PBEsol on r2SCAN geometries predicts that one impact of a neutral 25 eV Ar atom on β-Si3N4(0001) carrying 6.0 nm⁻² NH2 and 6.0 nm⁻² NH, NH2-to-Cl exchanged at 6.0 nm⁻² (incident along the normal, on a line that passes 0.08 Å from H 0.7 Å above the top and 0.49 Å from N 0.1 Å below the top, slab at 0 K, at the moment of the greatest force on the projectile) (remark: not checked against measurements; one trajectory, not a mean) has a potential energy referenced to the undisturbed surface and a distant projectile of 10.94 eV.
r2SCAN+rVV10 on r2SCAN geometries predicts that one impact of a neutral 25 eV Ar atom on Cl-passivated Si(100) (2×1), one Cl per dimer atom, after 3.4 per nm² of Cl-to-F exchange (incident along the normal, on a line that passes 1.55 Å from F 1.5 Å above the top and 1.89 Å from Si at the top, slab at 0 K, at the moment of the greatest force on the projectile) (remark: not checked against measurements; one trajectory, not a mean) has a potential energy referenced to the undisturbed surface and a distant projectile of 12.77 eV.